Q: What does RPBE give for Si substituting for Ru at the coincidence interface of RuAl(110) with Si-terminated 3C-SiC(111) (one solute per 1.64 nm² of interface, lattice-matched at 13:20 surface cells with a 16.1° twist, mismatch strain of 0.8% and -1.3% taken up by SiC) (remark: the same calculation in r2SCAN missed its lab check; an idealized interface, with no sites tried inside the SiC)?
A: The Rice-Wang change in the work of separation per solute atom (negative if embrittling) (solute on the RuAl fracture surface) is -0.67 eV.

Task: estimate the LAK on r2SCAN geometries result for an O atom (bonded to 2 In and 1 Ga at 1.87 to 2.15 Å) in InGaZnO₄ (amorphous, low density, 5.24 g/cm³) (defect-free, melt-quenched sample 6) (remark: such values missed their lab check; a learned potential made the glass).
Answer: quadrupole coupling C_Q of ¹⁷O 3.96 MHz

Task: estimate the transition-state theory on r2SCAN+rVV10 result for the reaction [C2H3O2]* + Ru(dmbd)(CO)3 → [C2H3O2]Ru(dmbd)(CO)2* + CO (Ru(dmbd)(CO)3 = tricarbonyl(2,3-dimethylbutadiene)ruthenium) at a full inhibitor layer of acetic acid (bound by AcOH → C2H3O2* + ½ H2; 7.6 per nm²) on clean Ru(0001) (1.57 nm² slab cell, gas phase at 10 Pa) (remark: not checked against measurements; an unconfirmed saddle; with estimated vibrations).
Answer: Arrhenius activation energy of the reaction from the adsorbed state (250 °C) 2.36 eV, log10 of the prefactor of the reaction from the adsorbed state in s⁻¹ (250 °C) 11.7, log10 of the rate constant of the reaction from the adsorbed state in s⁻¹ (250 °C) -11.0, log10 of the reverse rate constant in s⁻¹ (250 °C) 11.0 and log10 of the reaction probability per collision (250 °C) -26.2

Q: What does transition-state theory on RPBE with r2SCAN+rVV10's prefactor give for a single Ru adatom at a B step (with a triangular microfacet) of Cu(111) (remark: the same calculation in r2SCAN+rVV10 missed its lab check on barriers; the adatom is metastable, as it's lower once it enters or rearranges the surface)?
A: The rate per path of hopping along the step's foot (25 °C) is 270000 s⁻¹, the rate per path of hopping along the step's foot (100 °C) is 6.8e+06 s⁻¹, the rate per path of hopping along the step's foot (250 °C) is 2.7e+08 s⁻¹ and the rate per path of hopping along the step's foot (400 °C) is 2.1e+09 s⁻¹.

Task: estimate the RPBE result for an N dangling bond (backed by two Si) near the interface of Si₃N₄ on the polar faces of Al₀.₂₅Ga₀.₇₅N (3.3 Å into the amorphous Si3N4 from interface 2, the N face, (000-1), of Al0.25Ga0.75N against Si3N4, total charge 0, reaction: N• + H2 → N-H + H) (remark: one path at one site in one model; the released atom ends up bonded, not free; more than one step, with one saddle converged; not checked against measurements).
Answer: reverse barrier 1.28 eV

Task: estimate the r2SCAN result for copper at the hafnium position (CuHf) in HfO₂ [P4₂/nmc] (remark: this charge state isn't settled).
Answer: distance from the Cu atom to its nearest neighbour, O (charge +7) 1.80 Å, displacement of the Cu atom from the lattice site (charge +7) 0.92 Å, distance from the Cu atom to its nearest neighbour, O (charge -2) 1.95 Å, displacement of the Cu atom from the lattice site (charge -2) 0.32 Å, distance from the Cu atom to its nearest neighbour, O (charge -3) 2.10 Å and displacement of the Cu atom from the lattice site (charge -3) 0.24 Å

Task: estimate the ωB97X-D3(BJ) result for the gas-phase reaction HfI4 + Si(NH2)4 → Hf(NHSi(NH2)3)I3 + HI (second reactant: a molecular model of an amino group; surface modeled: silicon nitride).
Answer: H-I distance (new bond in the second product) 1.61 Å and H-I Mayer bond order (new bond in the second product) 0.99

Task: estimate the HSE06-D3(BJ)//r2SCAN+rVV10 result for the etch step F2(g) → F (on a further Si) + F (on the site's own Si), with the surface's Ge-Si (the named bond) parted (the first reaction of F2 near the Si-Ge back bond of (*Ge)2(*GeH)SiH) on Si0.5Ge0.5(100)-(2×1), with one H on each dimer atom (at a site with one Ge that starts bonded to Si at 2.39, Si at 2.40, Si at 2.44 and Ge at 2.45 Å, 1.22 nm² cell) (remark: not checked against measurements; one random arrangement of the alloy).
Answer: reaction energy (from the separated reactants to the product) -5.66 eV